Computed values

At the PBEsol ΔSCF on r²SCAN+rVV10 geometries level, a C atom (bonded to 3 H and Al; C-Al 1.97 Å; one of 2 alike) of intact adsorbed AlMe3 on Si(100)-(2×1) with two F atoms per dimer, one at each end (surface concentration Γ = 0.85 nm⁻²) (remark: not checked against measurements; at best metastable, as a reacted form is lower) shows a C 1s core-electron binding energy shift (ΔCEBE) relative to C attached to 3 H and Al in an isolated Al(CH3)3 molecule of -1.29 eV. According to HSE06 on r²SCAN geometries, a Ga atom (bonded to 5 O at 1.84 to 2.11 Å) in amorphous In-Ga oxide (In:Ga = 2:1) (defect-free, quenched sample 5) (remark: such values missed their lab check; a learned potential made the glass) has a ⁷¹Ga quadrupolar coupling constant C_Q of 18.6 MHz. According to DFT-r2SCAN, hafnium substituting for osmium in AlOs [Pm-3m] (chemical-potential range limited by precipitation of the pure elements or by vacancies forming spontaneously, without other compounds as competing phases) (remark: not checked against measurements) has a solution energy of Hf under Os-rich conditions, relative to bulk Hf of 0.07 eV and a solution energy of Hf under Al-rich conditions, relative to bulk Hf of -0.81 eV. According to rev-vdW-DF2, SiHCl3* on Co/Si-terminated CoSi(100) precovered with 3.4 CH2CHCH2/nm² (surface cell area 1.17 nm²) (remark: this method missed its lab check on clean surfaces; the layer rearranges into a higher form than its reference, and a lower one may exist; a pose with a barely broken bond is lower; an adsorbed state may be short-lived; it may split as it lands) has a shift in adsorption energy vs. the clean surface (positive if weaker) of 0.31 eV. At the ωB97X-D3(BJ) level, the product complex of the gas-phase ligand exchange Cu(iPr-amd) + SiH2I2 → CuI + SiH2IN(C(CH3)(NCH(CH3)2))(CH(CH3)2) (singlet; iPr-amd: N,N'-diisopropylacetamidinate) shows a Si-N bond distance (bond that forms during the reaction) of 1.80 Å and a Mayer bond order (MBO) of the Si–N bond created during the reaction of 1.59. At the r²SCAN on HSE06 geometries level, rhodium substituting for aluminum in α-alumina (charge +2, spin 1, about C1 symmetry, nucleus: O with 3 Al at 1.88 to 2.03 Å and 1 Rh at 1.94 Å, 1.94 Å from the atom with the most spin) shows a spin density integrated over the atom's Voronoi cell of 0.083 electrons. At the r²SCAN+rVV10 level, the reaction Al(HCOO)* + F* + HCOOH(g) → Al(HCOO)2* + HF(g) at a top Al atom (originally bonded to 6 F) on six-coordinate site of α-AlF3(01-12) (1.92 nm² surface cell) (remark: not checked against measurements; a state may be metastable) shows a reaction energy of ligand uptake of -0.21 eV. At the ωB97X-D3(BJ) level, the vapor-phase conversion of SiCl2(CH3)2 and Al(CH3)3 into SiCl(CH3)3 and Al(CH3)2Cl by exchange of ligands shows a change in entropy from reactants to products at 298 K and 1 bar of -0.9 J/(mol K) and a ΔZPVE from reactants to products of 4.2 kJ/mol. According to DFT-r2SCAN, a freestanding (001) thin film (t = 2.98 nm) of titanium disilicide (TiSi2) [Fddd] (a < b < c setting, 14 atomic layers thick, ordered N adlayer of 5.1 atoms/nm² on the top surface, T = 300 K, transport along [1-10], projected onto atomic spheres) (remark: magnetic here, unlike the bulk, perhaps spuriously; functionals differ widely on its moments) has a relative contribution of adsorbed nitrogen to the ballistic conductance of 0.7 %, a layer-resolved ballistic conductance fraction (layer 1 from the top, mixed Ti–Si plane) of 8.9 %, a layer-resolved ballistic conductance fraction (layer 2 from the top, mixed Ti–Si plane) of 7.2 %, a layer-resolved ballistic conductance fraction (layer 3 from the top, mixed Ti–Si plane) of 6.5 %, a layer-resolved ballistic conductance fraction (layer 4 from the top, mixed Ti–Si plane) of 6.8 % and a layer-resolved ballistic conductance fraction (layer 5 from the top, mixed Ti–Si plane) of 6.9 %. According to DFT-r2SCAN, Zn on Si's site near the interface of amorphous SiO2 on amorphous InGaZnO4 (2.3 Å into the amorphous SiO2 from interface 1, at a site bonded to 4 O, Fermi level at the VBM of amorphous InGaZnO4, against hcp Zn and Si) (remark: one site in one model; includes a wider rearrangement of the stack; not converged with the cell's size; not checked against measurements) has a defect formation energy E_f for q = +1 of 7.59 eV and a defect formation energy E_f for q = 0 of 7.96 eV. At the ωB97M-V//r²SCAN+rVV10 level, SiF4-adsorbed hydroxylated bixbyite In2O3 (111) surface, 3.4 bridging OH groups/nm² (associative (non-dissociative) adsorption at 0.56 nm⁻²) (remark: not checked against measurements) shows an adsorption energy (negative if bound) of -1.69 eV. According to DFT-HSE06, interstitial In in BN [F-43m] (in the lowest form on its migration path) (remark: not checked against measurements) has a lowest principal elastic dipole moment at charge +1 and E_F = E_v (positive sign: defect expands the lattice) of 51.9 eV, a second-largest principal value of the elastic dipole tensor P_ij at q = +1 with the Fermi level at the valence band edge (positive sign for expansion) of 58.3 eV and an elastic dipole tensor, max. principal value (q = +1, E_F at VBM, > 0 for expansion) of 89.1 eV. At the G0W0@ωB97X-D3(BJ)//ωB97X-D3(BJ) level, gaseous ZnMe(NC4H8) (name: methyl(pyrrolidino)zinc) (remark: not checked against measurements) shows a negative of the energy of occupied level 8 relative to vacuum, counted from the highest, degenerate levels grouped of 13.6 eV, a negative of the energy of occupied level 9 relative to vacuum, counted from the highest, degenerate levels grouped of 13.6 eV, a negative of the energy of occupied level 10 relative to vacuum, counted from the highest, degenerate levels grouped of 13.7 eV, a negative of the energy of occupied level 11 relative to vacuum, counted from the highest, degenerate levels grouped of 14.5 eV, a negative of the energy of occupied level 12 relative to vacuum, counted from the highest, degenerate levels grouped of 15.3 eV and a negative of the energy of occupied level 13 relative to vacuum, counted from the highest, degenerate levels grouped of 16.1 eV. According to r²SCAN on HSE06 geometries, a defect pair of fluorine substituting for oxygen and lithium substituting for gallium in beta-gallium oxide (charge 0, spin 1/2, on the Ga site with 4 O at a mean 1.84 Å and the O site with 3 Ga at a mean 1.91 Å, about C1 symmetry, nucleus: Ga with 4 O at 1.82 to 1.86 Å, 3.31 Å from the atom with the most spin) has a nuclear quadrupole coupling constant (NQCC) of gallium-69 of 16.3 MHz and a spin density integrated over the atom's Voronoi cell of -0.002 electrons. At the PBEsol (partly with r²SCAN force constants) + T-matrix and Boltzmann transport level, Ge on Zr's site in monoclinic ZrO2 [P21/c] (neutral, 1e20 defects/cm³, averaged over directions) (remark: the same calculation in r2SCAN missed its lab check; the host's anharmonic force constants fit less well than usual) shows a relative lowering of the 300 K lattice thermal conductivity of 8.9 % and an added lattice thermal resistivity Δ(1/κ_L) at 300 K of 9.1 m K/kW. At the RPBE on rescaled r²SCAN geometries level, a suspended 1 nm diameter [111]-oriented nanowire of AlSc [Pm-3m] (wire stoichiometry Al12Sc12, 24 atoms in the 1D unit cell) (remark: partly reconstructed from the ideal cut) shows a largest local magnetic moment on any atom of 0.36 μ_B, a lowest signed atom-resolved magnetic moment (positive along the largest moment) of -0.02 μ_B and a net magnetic moment per 24-atom cell (sum of atomic moments) of 1.97 μ_B.